DFT results

DFT-PBEsol gives CoNi3GeSi3 (Imm2) a computed VBM–CBM gap of 0.0 eV.
r2SCAN+rVV10 gives a sheet of H2CoO2 (P-3m1) (1 layer) a net spin moment of 0.6 μ_B/atom.
DFT-PBE gives a thin (110)-oriented layer of CdSe (roughly 8 Å in thickness, outermost Se sites occupied by Te) a work function Φ of 4.7 eV.
DFT-r2SCAN predicts that Sr on the La site in hexagonal La2O3 (1/12 substitution) has a total spin magnetic moment of the cell of 1.001 μ_B and a highest spin magnetic moment among all atomic sites of 0.087 μ_B.
DFT-PBE predicts that a (010)-oriented HfSnO4 surface (Cmmm) (3.4 Å thick film) has a work function Φ of 6.0 eV.
DFT-PBEsol gives B2 ScRu (Pm-3m) a density of states within about 0.2 eV of the Fermi energy of 0.907 states/eV per atom and a Fermi-surface average of v_F of 5.265 10⁵ m/s.
DFT (LDA) predicts that a (110)-oriented MoSi2-type Au2Al surface (4.7 Å thick film) has a density of states within about 0.2 eV of the Fermi energy of 0.391 states/eV per atom.
MACE-MPA-0 (machine-learned potential) gives C substituting for N (next to 3 Ga and 1 In) in In2GaAl2N5 (R3m) (1 in 15) a ΔE_sub of 2.1 eV.
PBE0 predicts that Zn on the Ga site in ordered ScIn0.5Ga0.5O3 (R3) (1/4 substitution) has a computed widest DOS gap near the Fermi level E_F of 4.481 eV, a computed ε(lowest unoccupied) − ε(highest occupied) of 0.000 eV, a total spin magnetic moment of the cell of 1 μ_B and a highest spin magnetic moment among all atomic sites of 0.130 μ_B.
r2SCAN+D4 predicts that Bi4SeTe5 (P2/m) has a computed minimum direct band gap of 0.393 eV.
DFT-r2SCAN predicts that the (10-10) surface of NbReSi (P-62m) (6.0 Å film) (remark: doubtful: it includes the strain energy of another functional's geometry) has a surface energy of 2.9 J m⁻².
DFT-r2SCAN gives a neutral Mo vacancy in MoNbS4 (P-6m2) (cell size N_atoms = 24) a density of states within about 0.4 eV of the Fermi energy of 0.686 states/eV per atom.
DFT-PBEsol gives a (110)-oriented PdNi3 surface (Pmmm) (8.3 Å thick film) a density of states within about 0.2 eV of the Fermi energy of 1.772 states/eV per atom, a DOS spin polarization near E_F of -79.01 % and a highest spin magnetic moment among all atomic sites of 0.746 μ_B.
DFT-PBE predicts that a (10-10)-oriented CoAl surface (R-3m) (5.4 Å thick film) has a net spin moment of 0.4 μ_B/atom.
PBE+D4 gives a (100)-oriented SrSi surface (Cmcm) (9.4 Å thick film) (remark: doubtful: it includes the strain energy of another functional's geometry) a surface energy of 1.0 J m⁻².
rigid-ion Morse (force field) gives Li2ZnSiGeO6 (P2) a maximum zone-centre vibrational frequency of the computational cell of 1036 1/cm and an energy relative to the composition-weighted average of Li2ZnGe2O6 and Li2ZnSi2O6 in their P2 forms of 4.778 meV per atom.
WC gives a (11-20)-oriented SnSi4C3Ge2 surface (R3m) (3.5 Å thick film) (remark: doubtful: it includes the strain energy of another functional's geometry) a surface energy of 0.8 J m⁻².
DFT-PBEsol gives a two-dimensional structure of SnAsSe3 an IP of 5.2 eV.
MACE-MPA-0+D3(BJ) (machine-learned potential) gives In2Ga6TeSe7 (P3m1) a compression modulus of 31 GPa.
PET-OMat-S (machine-learned potential) gives YSc4N5 (C2/m) an isotropic shear modulus μ (Hill approximation) of 139.1 GPa and a VRH Young's modulus of 332.5 GPa.
LAK predicts that Hf3SiO8 (Immm) (remark: doubtful: it includes the strain energy of another functional's geometry) has a formation energy of -3.5 eV/atom.
PBE+D3(BJ) gives a two-dimensional structure of AsSbSe2Te (R3m) (1L) (remark: doubtful) an IP of 5.4 eV.
DFT-PBEsol gives a (100)-oriented AgCuPdSn surface (Pmn21) (6.8 Å thick film) a density of states within about 0.2 eV of the Fermi energy of 0.519 states/eV per atom.
DFT-PBE gives a neutral Hf-on-Ti antisite in a sheet of Hf2TiS6 (36-atom cell, from the pure elements) (remark: doubtful: it includes the strain energy of another functional's geometry) a formation energy of -0.9 eV.